First-principles data

formula & system & functional & remark & spin-up minus spin-down electron count in the atom's Voronoi cell [electrons] \\
\hline
monoclinic HfO$_{2}$ & ($\mathrm{Cu_{i}}$–$\mathrm{Mg_{Hf}}$) defect complex, charge 0, spin 1/2, about C1 symmetry, nucleus: Hf with 7 O at 2.07 to 2.22 Å and 1 Cu at 2.65 Å, 2.65 Å from the atom with the most spin & PBEsol on HSE06 geometries & - & -0.004 \\
4H-SiC & ($\mathrm{P_{Si}}$–$\mathrm{B_{C}}$) defect complex, 4H polytype, charge +1, spin 1/2, on the quasi-cubic site of C and the quasi-cubic site of Si, about C1 symmetry, nucleus: P with 3 C at 1.82 Å and 1 B at 1.87 Å, part of the defect, 1.87 Å from the atom with the most spin & r2SCAN on HSE06 geometries & - & 0.003 \\
diamond cubic Si & ($\mathrm{N_{i}}$–$\mathrm{Bi_{Si}}$) defect complex, charge +1, spin 1/2, about Cs symmetry, nucleus: Si with 1 N at 1.76 Å and 3 Si at 2.33 to 2.41 Å, 3.08 Å from the atom with the most spin & DD-PBE0 on HSE06 geometries & sensitive to the k-mesh & 0.024 \\